Calculated properties

1. bare W(110) surface, C atom (in C2H4; bonded to 2 H and C, and to 3 W of the surface) of the adsorbed product of the step Et* → CH2=CH2* + H* (earlier: Et is adsorbed alone), coverage 0.88 per nm²: RPBE ΔSCF on r2SCAN+rVV10 geometries (remark: its lab check passed, but had no case like this; the product may have lower forms) BE(C 1s) relative to the Fermi edge with single-line experimental calibration 284.66 eV
2. hydroxylated monoclinic HfO2 (-111) facet with 2.3 terminal OH and 2.3 μ-OH groups per nm², C atom (bonded to 3 H and Al) of intact adsorbed AlHMe2, coverage 0.76 per nm²: PBEsol ΔSCF on r2SCAN+rVV10 geometries (remark: its lab check passed, but had no case like this; a bond of the surface opens) C 1s binding energy (referenced to the vacuum level of the adsorbate-free surface, calibrated to one measured line) 287.87 eV
3. bare monoclinic ZrO2(-111), C atom (in C12H29N3Ta; bonded to 3 H and C; C-C 1.53 Å) of reacted Ta(NtBu)(NEt2)3 (split into C12H29N3Ta (on O and Zr) and C4H10N (on Zr)), coverage 0.56 per nm²: PBEsol ΔSCF on r2SCAN+rVV10 geometries (remark: its lab check passed, but had no case like this; other products may be lower) C 1s binding energy (referenced to the vacuum level of the adsorbate-free surface, calibrated to one measured line) 289.59 eV
4. bare α-Al2O3(1-102), C atom (in C2H3O2; bonded to 3 H and C) of reacted acetic acid (split into C2H3O2 (on Al) and H (on O)), coverage 0.82 per nm²: PBEsol ΔSCF on r2SCAN+rVV10 geometries (remark: other products may be lower) C 1s binding energy (referenced to the vacuum level of the adsorbate-free surface, calibrated to one measured line) 290.80 eV
5. bare Pd(111) surface, C atom (in C5H5; bonded to H and 2 C, and to Pd of the surface; one of 5 alike) of reacted MgCp2 (split into C5H5Mg (on Pd) and C5H5 (on Pd)), coverage 0.95 per nm²: r2SCAN ΔSCF on r2SCAN+rVV10 geometries (remark: its lab check passed, but had no case like this; other products may be lower) BE(C 1s) relative to the Fermi edge with single-line experimental calibration 284.08 eV
6. α-cristobalite SiO2 (101) with silanol number αOH = 4.9 nm⁻² (single silanols), C atom (in a molecule with no bond to the surface; bonded to O and Ru; one of 2 alike) of intact adsorbed RuCpEt(CO)2, coverage 0.61 per nm²: HSE06 ΔSCF on r2SCAN+rVV10 geometries (remark: its lab check passed, but had no case like this) C 1s binding energy (referenced to the vacuum level of the adsorbate-free surface, calibrated to one measured line) 293.36 eV
7. bare Cu(111) surface, C atom (bonded to 3 H and O; one of 4 alike) of intact adsorbed Sn(OMe)4, coverage 1.14 per nm²: RPBE ΔSCF on r2SCAN+rVV10 geometries (remark: its lab check passed, but had no case like this; partly dissociated, with a bond stretched by over 18%; the hole is probably overscreened in this small cell; a charge-transfer final state, so the main line may lie higher) BE(C 1s) relative to the Fermi edge with single-line experimental calibration 286.35 eV
8. bare (111) slab of bixbyite-phase In2O3, C atom (bonded to 3 H and Si; C-Si 1.88 Å; one of 2 alike) of intact adsorbed SiMe3(NMe2), coverage 0.56 per nm²: r2SCAN ΔSCF on r2SCAN+rVV10 geometries (remark: its lab check passed, but had no case like this) C 1s binding energy (referenced to the vacuum level of the adsorbate-free surface, calibrated to one measured line) 289.86 eV
9. clean AlN(10-10), C atom (bonded to O and W, and to N of the surface; C-O 1.29 Å, C-W 2.20 Å, C-surface N 1.44 Å) of intact adsorbed W(CO)6, coverage 1.08 per nm²: HSE06 ΔSCF on r2SCAN+rVV10 geometries (remark: its lab check passed, but had no case like this; at best metastable, as a reacted form is lower; a bond of the surface opens; less sure, as electrons probably drifted into a level that the hole pulls down) C 1s binding energy (referenced to the vacuum level of the adsorbate-free surface, calibrated to one measured line) 291.47 eV
10. β-Si3N4 (0001) with surface densities of 6.0 nm⁻² for NH2 and 6.0 nm⁻² for NH, C atom (in C12H29N3Ta; bonded to 2 H, N and C; one of 4 alike) of the adsorbed product of the step N-H* + Ta(NtBu)(NEt2)3 → N-Ta(NtBu)(NEt2)2* + HNEt2, coverage 0.67 per nm²: HSE06 ΔSCF on r2SCAN+rVV10 geometries (remark: its lab check passed, but had no case like this; the product may have lower forms) C 1s binding energy (referenced to the vacuum level of the adsorbate-free surface, calibrated to one measured line) 290.04 eV
11. bare Rh(111) surface, C atom (in C2H6Si; bonded to 3 H and Si; one of 2 alike) of the adsorbed product of the step SiMe3* → SiMe2* + Me* (earlier: SiMe3(NMe2) dissociates at its bond to NMe2), coverage 1.01 per nm²: RPBE ΔSCF on r2SCAN+rVV10 geometries (remark: its lab check passed, but had no case like this; the product may have lower forms) BE(C 1s) relative to the Fermi edge with single-line experimental calibration 283.62 eV
12. bare Mo(110), C atom (in C2H6Al; bonded to 3 H and Al, and to Mo of the surface) of the adsorbed product of the step AlHMe2 → AlMe2* + H*, coverage 0.89 per nm²: r2SCAN ΔSCF on r2SCAN+rVV10 geometries (remark: its lab check passed, but had no case like this; the product may have lower forms) BE(C 1s) relative to the Fermi edge with single-line experimental calibration 283.36 eV
13. bare TiN(100), C atom (bonded to 3 H and C) of intact adsorbed RuCpEt(CO)2, coverage 0.86 per nm²: r2SCAN ΔSCF on r2SCAN+rVV10 geometries (remark: its lab check passed, but had no case like this; the hole is probably overscreened in this small cell) BE(C 1s) relative to the Fermi edge with single-line experimental calibration 285.55 eV
14. clean C54-TiSi2(001), C atom (bonded to N and 3 C; C-N 1.44 Å, C-C 1.54 Å) of intact adsorbed W(NtBu)2(NMe2)2, coverage 0.64 per nm²: PBEsol ΔSCF on r2SCAN+rVV10 geometries (remark: its lab check passed, but had no case like this; the thin slab distorts; the surface is metastable, as it has a lower form; partly dissociated, with a bond stretched by over 18%; a bond of the surface opens) BE(C 1s) relative to the Fermi edge with single-line experimental calibration 286.33 eV
15. bare Ru(0001) surface, C atom (in C5O5W; bonded to O and W, and to 2 Ru of the surface) of the adsorbed product of the step W(CO)6 → W(CO)5* + CO*, coverage 0.99 per nm²: RPBE ΔSCF on r2SCAN+rVV10 geometries (remark: its lab check passed, but had no case like this; the product may have lower forms) BE(C 1s) relative to the Fermi edge with single-line experimental calibration 285.36 eV
16. bare Ir(111) surface, C atom (bonded to N and 3 C; one of 2 alike) of intact adsorbed W(NtBu)2(NMe2)2, coverage 0.63 per nm²: RPBE ΔSCF on r2SCAN+rVV10 geometries (remark: its lab check passed, but had no case like this; a charge-transfer final state, so the main line may lie higher) BE(C 1s) relative to the Fermi edge with single-line experimental calibration 286.14 eV
17. bare Ti(0001) surface, C atom (in C5HF4O2; bonded to 2 F and C; one of 2 alike) of reacted hexafluoroacetylacetone (enol) (split into C5HF4O2 (on Ti), 2 × F (on Ti) and H (on Ti)), coverage 0.84 per nm²: PBEsol ΔSCF on r2SCAN+rVV10 geometries (remark: its lab check passed, but had no case like this; other products may be lower) BE(C 1s) relative to the Fermi edge with single-line experimental calibration 288.32 eV
18. bare r-TiO2(110) (rutile phase), C atom (in C2H5; bonded to 3 H and C) of the adsorbed product of the step ZnEt2 → ZnEt* + Et*, coverage 0.87 per nm²: PBEsol ΔSCF on r2SCAN+rVV10 geometries (remark: its lab check passed, but had no case like this; the product may have lower forms) C 1s binding energy (referenced to the vacuum level of the adsorbate-free surface, calibrated to one measured line) 289.85 eV
19. clean NiSi(010) (Pnma setting, b the shortest axis), C atom (bonded to H, O and 2 C) of intact adsorbed AlMe2(OiPr), coverage 0.44 per nm²: r2SCAN ΔSCF on r2SCAN+rVV10 geometries (remark: its lab check passed, but had no case like this; the thin slab distorts; the surface is metastable, as it has a lower form; at best metastable, as a reacted form is lower) BE(C 1s) relative to the Fermi edge with single-line experimental calibration 286.71 eV